Compound	Symmetry	Functional	Computed minimum vertical band gap [eV]
InBN2	P3m1	GW (G₀W₀@PBE)	1.471